Calculated properties

Task: estimate the r2SCAN+rVV10 result for a slab model of the monoclinic HfO2 (-111) surface (P21/c, free-standing, 5 cation layers) (2×1 cell, bare) (remark: not checked against measurements).
Answer: mean bond length in cation layer 1 (counted from the surface, mean of both faces) 2.106 Å, mean bond length in cation layer 2 (counted from the surface, mean of both faces) 2.125 Å and mean bond length in cation layer 3 (counted from the surface, mean of both faces) 2.124 Å